DFT results

LaCoSi3 (I4mm) by DFT (PBEsol) => resistivity at 300 K 26.9 μΩ cm
Pt₂CaB (P6₂22) by DFT (r2SCAN) => resistivity at 300 K 56.5 μΩ cm
Tb3InN (Pm-3m) by DFT (PBEsol) => resistivity at 300 K 24.1 μΩ cm
AuSrSi (P-6m2) by DFT (r2SCAN) => resistivity at 300 K 22.8 μΩ cm